formula & case & functional & average electron effective mass [m_0] \\
\hline
antifluorite lithium selenide & (001) in-plane biaxial strain of +1% & LDA+SOC & 0.38 \\